According to DD-RSH-CAM with spin-orbit coupling, Cs₂ZnTiO₄ (P2₁) has a computed smallest vertical gap relative to the band gap E_g, both from DD-RSH-CAM of 0.06 eV.

At the r2SCAN meta-GGA level, HfGeCl₆ (R3) shows a bulk modulus K of 10 GPa.

At the r²SCAN+rVV10 level, NaLiPbSnBi₆ (P3m1) shows a bulk modulus K of 29 GPa.

According to r²SCAN+rVV10, the (110) surface plane of LiSb₂ (Fm-3m) (remark: perhaps lowered by a distortion) has a γ_surf of 0.33 J m⁻².